Simulation summary

YZn6Zr5 (No. 71), neutral zinc-on-zirconium antisite defect (Zn_{Zr}) (site 2 of 3), 24-atom cell by OFR2 -> density of states within about 0.4 eV of the Fermi level 0.660 states/eV per atom
AlPd2Y (No. 194), neutral aluminum-on-yttrium antisite defect (Al_{Y}), 32-atom cell by AM05 -> density of states within about 0.4 eV of the Fermi level 0.523 states/eV per atom
RuCo2Ni (P4/mmm), Au substituting for Ru, 12.5% Au by GGA-PBEsol -> density of states within about 0.4 eV of the Fermi level 1.436 states/eV per atom, spin polarisation near the Fermi level -5.36 %, net spin moment of the cell 26.61 μB, largest spin moment on one atom 1.301 μB
AuTa3 (No. 123), neutral tantalum-on-gold antisite defect (Ta_{Au}), 32-atom cell by OFR2 -> density of states within about 0.4 eV of the Fermi level 0.876 states/eV per atom
CGe2Si5 (No. 38), neutral interstitial hydrogen atom (H_{i}), 32-atom cell by GFN1-xTB (tight binding) -> density of states within about 0.4 eV of the Fermi level 0.258 states/eV per atom
Ga5IrZr (No. 123), tantalum replacing zirconium (Ta_{Zr}), 1 in 4 by OFR2 -> density of states within about 0.4 eV of the Fermi level 0.391 states/eV per atom
Au12InMg3 (No. 123), neutral gold-on-magnesium antisite defect (Au_{Mg}) (site 1 of 2), 32-atom cell by BLYP -> density of states within about 0.4 eV of the Fermi level 0.296 states/eV per atom
Al3HfNi4 (No. 166), cadmium replacing aluminum (Cd_{Al}) (8-fold site), 1 in 12 by r2SCAN+rVV10+SOC -> density of states within about 0.4 eV of the Fermi level 0.483 states/eV per atom